Calculated properties

Crystal	System	Theory	Remark	C_Q(¹⁷O) [MHz]	Electric-field-gradient (EFG) asymmetry η
amorphous Ga-Zn-O with Ga:Zn = 1:2	O atom (bonded to 1 Ga and 3 Zn; 3.32 Å from the defect) at an O vacancy holding one H (charge -1; as H on metal; the missing O was bonded to 1 Ga and 3 Zn; nearest metals Ga at 1.7 Å, Zn at 1.9 Å, Zn at 2.1 Å, Zn at 2.3 Å and Ga at 3.5 Å)	r²SCAN	such values missed their lab check; a learned potential made the glass; metals trap two of the electrons, and in HSE06 such forms are almost never as stable as charge +1	2.65	0.77